Task: estimate the GGA-PBEsol result for EuLiTeH (P4/nmm).
Answer: elastic Debye temperature θD 259.5 K

Task: estimate the vdW-DF-cx result for TaNb2In (P2/m) (SL with (m, n) = (1, 1)).
Answer: average DOS within approximately ±0.4 eV of the Fermi level 0.729 states/eV per atom

Task: estimate the SevenNet-0 (machine-learned potential) result for TiNbCo4 (F-43m) (SL with (m, n) = (1, 1)).
Answer: volume per atom 12.5 Å³/atom

Task: estimate the r²SCAN result for a sheet of PbSnSe2 (two layers, turned 180°, Pb over a deeper Se) (remark: doubtful).
Answer: workfunction 5.40 eV